Q: What does HSE06 give for Sn$_5$BiSb$_4$ (I4/mmm, #139)?
A: The D(E) averaged from about 0.2 eV below to about 0.2 eV above E$_F$ is 0.486 states/eV per atom.

Q: What does HSE06 give for a (001) slab of Pt$_2$Ag$_3$ (P4$_2$/m, #84) (8.0 Å slab)?
A: The D(E) averaged from about 0.2 eV below to about 0.2 eV above E$_F$ is 0.412 states/eV per atom.

Q: What does N12 give for a (11$\bar{2}$0) slab of MnPdS$_2$ (R$\bar{3}$m, #166) (9.3 Å slab)?
A: The D(E) averaged from about 0.2 eV below to about 0.2 eV above E$_F$ is 0.719 states/eV per atom, the spin polarisation near the Fermi level is -7.78 % and the largest atomic spin magnetic moment is 3.324 Bohr magnetons.

Task: estimate the PBEsol result for a (10$\bar{1}$0) slab of CaZnIn (P$\bar{6}$2m, #189) (12.6 Å slab).
Answer: D(E) averaged from about 0.2 eV below to about 0.2 eV above E$_F$ 0.535 states/eV per atom

Task: estimate the mBEEF result for a (11$\bar{2}$0) slab of Nb$_2$GaC (R$\bar{3}$m, #166) (9.4 Å slab).
Answer: D(E) averaged from about 0.2 eV below to about 0.2 eV above E$_F$ 0.549 states/eV per atom

Task: estimate the PBEsol result for HfNbIn (I4mm, #107).
Answer: D(E) averaged from about 0.2 eV below to about 0.2 eV above E$_F$ 1.072 states/eV per atom and mean magnitude of the group velocity on the Fermi surface 2.396 10⁵ m/s

Task: estimate the PBEsol result for a (110) film of Ag3Al7 (about 12 Å thick ({551} on the underlying cubic axes)).
Answer: D(E) averaged from about 0.2 eV below to about 0.2 eV above E$_F$ 0.383 states/eV per atom

Task: estimate the optB86b-vdW result for TiGe (Cmcm, #63).
Answer: D(E) averaged from about 0.2 eV below to about 0.2 eV above E$_F$ 0.518 states/eV per atom and mean magnitude of the group velocity on the Fermi surface 2.656 10⁵ m/s

Q: What does r2SCAN give for the (010) surface of Ba2SnBi2 (Immm) (11.1 Å film)?
A: The D(E) averaged from about 0.2 eV below to about 0.2 eV above E$_F$ is 0.529 states/eV per atom.

Q: What does r2SCAN+SOC give for the (110) surface of PtAg5 (P4/mmm) (6.0 Å film) (remark: doubtful)?
A: The D(E) averaged from about 0.2 eV below to about 0.2 eV above E$_F$ is 0.426 states/eV per atom.

Q: What does PBEsol give for a (10$\bar{1}$0) slab of TiPo (P6$_3$/mmc, #194) (9.7 Å slab)?
A: The D(E) averaged from about 0.2 eV below to about 0.2 eV above E$_F$ is 1.310 states/eV per atom.

Q: What does r2SCAN give for RuRh$_2$Pt (I4/mmm, #139)?
A: The D(E) averaged from about 0.2 eV below to about 0.2 eV above E$_F$ is 1.088 states/eV per atom and the mean magnitude of the group velocity on the Fermi surface is 4.848 10⁵ m/s.

Q: What does HSE06 give for a thin (100)-oriented layer of Mn$_2$Pt$_5$Zn (slab thickness ca. 8 Å, Miller indices {110} in the underlying cubic lattice, Cr substitution at the outermost Mn positions)?
A: The D(E) averaged from about 0.2 eV below to about 0.2 eV above E$_F$ is 0.382 states/eV per atom, the spin polarisation near the Fermi level is -5.96 % and the largest atomic spin magnetic moment is 4.325 Bohr magnetons.

Q: What does BEEF-vdW give for a (110) slab of Mg$_4$ZnIn$_5$ (P4/mmm, #123) (8.9 Å slab)?
A: The D(E) averaged from about 0.2 eV below to about 0.2 eV above E$_F$ is 0.440 states/eV per atom.

Q: What does r2SCAN+SOC give for the (110) surface of LaScAl2 (P4/mmm) (10.0 Å film)?
A: The D(E) averaged from about 0.2 eV below to about 0.2 eV above E$_F$ is 0.619 states/eV per atom.

Task: estimate the PBEsol result for the (100) surface of Ba2Bi (I4/mmm) (5.2 Å film).
Answer: D(E) averaged from about 0.2 eV below to about 0.2 eV above E$_F$ 1.624 states/eV per atom

Q: What does HSE12s give for SrAgAl2Si (Imm2)?
A: The D(E) averaged from about 0.2 eV below to about 0.2 eV above E$_F$ is 0.197 states/eV per atom.

Q: What does HSE06 give for a (001) slab of Hf$_2$Zr$_2$Nb$_3$N$_7$ (C2/m, #12) (14.0 Å slab)?
A: The D(E) averaged from about 0.2 eV below to about 0.2 eV above E$_F$ is 0.257 states/eV per atom.

Task: estimate the HSE06 result for the (0001) surface of Zn4Al3 (P63/m) (9.2 Å film).
Answer: D(E) averaged from about 0.2 eV below to about 0.2 eV above E$_F$ 0.299 states/eV per atom

Q: What does LDA give for a nanosheet of MoVSeTe$_3$ (C2/m, #12) (layer count 1)?
A: The D(E) averaged from about 0.2 eV below to about 0.2 eV above E$_F$ is 0.679 states/eV per atom, the spin polarisation near the Fermi level is -19.97 % and the largest atomic spin magnetic moment is 0.741 Bohr magnetons.

Task: estimate the HSE06 result for the (110) surface of Nb8Mo (I4/mmm) (13.8 Å film).
Answer: D(E) averaged from about 0.2 eV below to about 0.2 eV above E$_F$ 0.997 states/eV per atom

Task: estimate the SG4 result for a (100) slab of Hf$_2$PtGa$_2$ (C2/m, #12) (9.0 Å slab).
Answer: D(E) averaged from about 0.2 eV below to about 0.2 eV above E$_F$ 0.751 states/eV per atom

Q: What does r2SCAN+SOC give for a (100) slab of HfTaSi (P4/nmm, #129) (5.7 Å slab)?
A: The D(E) averaged from about 0.2 eV below to about 0.2 eV above E$_F$ is 0.927 states/eV per atom.

Task: estimate the LDA result for a (010) slab of TiSi (Cmcm, #63) (4.7 Å slab).
Answer: D(E) averaged from about 0.2 eV below to about 0.2 eV above E$_F$ 0.631 states/eV per atom